Simulation summary

Calculations on Sc on Y's site in cubic Y2O3 (Ia-3) (charge 0, on the Y site with 6 O at 2.28 Å, atom: Y with 6 O at 2.24 to 2.34 Å, 4.0 Å from the defect) with HSE06 ΔSCF on r²SCAN geometries (remark: such values missed their lab check, which had only other elements) yield a core-level Y 3d binding-energy shift (relative to the same site in the perfect crystal) of 0.01 eV and a core-level Y 3d binding-energy shift (relative to the mean over Y's sites in the perfect crystal) of -0.01 eV. Calculations on the F(O)-Y(Hf) associate in monoclinic HfO₂ (P2₁/c, No. 14) (charge 0, on the O site with 3 Hf at 2.04 to 2.14 Å, atom: Y with 6 O at 2.15 to 2.33 Å and 1 F at 2.24 Å, part of the defect) with HSE06 ΔSCF on r²SCAN geometries (remark: such values missed their lab check, which had only other elements) yield a core-level Y 3d binding-energy shift (relative to Y on Hf's site at charge -1) of 0.58 eV.